Computed values

In3GaSb4 in I212121 / GGA-PBEsol / configurational energy (P-4m2 ordering taken as zero) -4.229 meV per atom